Calculated properties

crystal & space group & case & method & result \\
\hline
ordered In0.6Ga0.2Al0.2As & Imm2 & - & DFT-PBEsol & Hill shear modulus 30.99 GPa; Young's modulus (Voigt–Reuss–Hill average) 79.46 GPa; ν_VRH 0.282; H_V (empirical estimate) 4.680 GPa; polycrystalline longitudinal sound velocity 4.416 km/s; transverse sound velocity v_t of the polycrystalline aggregate 2.433 km/s \\
CuPS3 & P4_2/mnm & +1.2% uniaxial strain parallel to [001] & DFT-r2SCAN & static dielectric constant 8 \\
Li2TeF6 & P-31m & - & AM05 & volume per atom 12 Å^3/atom \\
ScPtGa & P6_3/mmc & - & DFT-HSE06 & elastic constant C33 150.3 GPa; elastic constant C44 42.94 GPa; ν_VRH 0.313; polycrystalline longitudinal sound velocity 4.556 km/s; transverse sound velocity v_t of the polycrystalline aggregate 2.377 km/s; θ_D from the mean sound velocity 307.4 K \\